First-principles data

CdSnZn2Te4 (space group I-4), antimony on the cadmium site (SbCd), 1 out of 4; HSE06 hybrid DFT (remark: doubtful); net spin moment of the cell 0.500 μB; largest spin moment on one atom 0.170 μB
Cs2PdH2 (space group I4/mmm), barium on the cesium site (BaCs), 1 out of 10; r2SCAN+D3(BJ)+SOC (remark: doubtful: it includes the strain energy of another functional's geometry); substitution energy -0.36 eV
Co5NiSe8 (space group I-4m2), neutral interstitial oxygen atom (O_i), 28-atom supercell; r2SCAN+rVV10; density of states within about 0.4 eV of the Fermi level 0.551 states/eV per atom
Ga5Al2N5P2 (space group P1), neutral Ga-on-Al antisite (3-fold site), 28-atom cell, from the pure elements; PBEsol+D3(BJ) (remark: doubtful: it includes the strain energy of another functional's geometry); formation energy 1.37 eV
Hg2Zn3Se2STe2 (space group Cm); PET-OMat-S (machine-learned potential); bulk modulus 45 GPa
NiAuSnSb (space group P3m1), (11-20) surface, 6.2 Å film; HSE06 hybrid DFT; density of states within about 0.2 eV of the Fermi level 0.482 states/eV per atom
Ti5NbRu6 (space group Immm), neutral Ti vacancy (site 2 of 3), 24-atom cell; GGA-PBEsol; density of states within about 0.4 eV of the Fermi level 0.355 states/eV per atom
CoGa5 (space group I4/mcm); BEEF-vdW; density of states within about 0.4 eV of the Fermi level 0.411 states/eV per atom
TiIr5 (space group Cmmm), (100)-oriented surface, thickness t = 7.6 Å; r2SCAN meta-GGA; density of states within about 0.2 eV of the Fermi level 1.089 states/eV per atom
LaCo4Si (space group Cmmm); GGA-PBEsol; lattice constant a 5.046 Å; lattice constant b 8.167 Å; lattice constant c 3.945 Å; density 8.226 g/cm³; mean distance to the nearest neighbour 2.453 Å; mean distance from Co to its 8 nearest neighbours 2.474 Å
Hf2GaC (space group R-3m), neutral carbon-site vacancy (VC), 28-atom supercell; r2SCAN+SOC; density of states within about 0.4 eV of the Fermi level 0.342 states/eV per atom
RbCl2F (space group P4/mmm); r2SCAN meta-GGA (remark: doubtful); hole mass (harmonic mean over directions) 2.372 m_e
Ca2Pt6Pd2P (space group Cm), Ga substituting for Pt (8-fold site), 1 in 18; r2SCAN meta-GGA; lattice constant a 5.307 Å; lattice constant b 17.51 Å; lattice constant c 4.247 Å; mean distance from the doped site to its 8 nearest neighbours 2.616 Å; change in volume per atom -0.288 %
LaRuSn (space group C2/m); BLYP; density of states within about 0.2 eV of the Fermi level 0.444 states/eV per atom
TiMo7N8 (space group P-6m2); BLYP (remark: doubtful: it includes the strain energy of another functional's geometry); formation energy -0.68 eV per atom
MgTiCu4 (space group P4/mmm); GGA-PBEsol; density of states within about 0.4 eV of the Fermi level 0.564 states/eV per atom; spin polarisation near the Fermi level 7.42 %; largest spin moment on one atom 0.272 μB